Computed values

formula  space group  system  theory  result
rhombohedral Ti6Co7  R-3m, no. 166  (10-11) slab, film thickness 8.1 Å  MACE-MPA-0 (machine-learned potential)  surface energy σ 2.30 J/m²
orthorhombic Rb2IBrF2  Cmcm, no. 63  -  DFT (r2SCAN)  E_form -2.03 eV per atom
Ag2GaAl6  C2/m  (100) surface, 16.9 Å film  DFT (r2SCAN)  DOS near E_F (about ±0.2 eV) 0.419 states/eV per atom
monoclinic Na2ScCrSe4  P2/m, no. 10  -  DFT (r2SCAN)  largest local spin magnetic moment μ_spin 3.090 μB